Computed values

[r2SCAN+rVV10] Cs3TmY2S6 (C2/m): mean electron mass = 0.48 m_e
[r2SCAN meta-GGA] Mg2Ag9Al4 (P-3m1): absorption of a small sphere in water (400 to 700 nm) = 15 μm²/μm³, absorption of a small sphere in water (700 to 1350 nm) = 4.3 μm²/μm³